Simulation summary

r²SCAN+D3(BJ) run on Zr3PtS4Se4 in P3m1 (remark: doubtful: the cell and its end members may not have kept one structure) finished: PtSSe–ZrSSe mixing energy (P3m1 endmembers as reference) = 81.41 meV per atom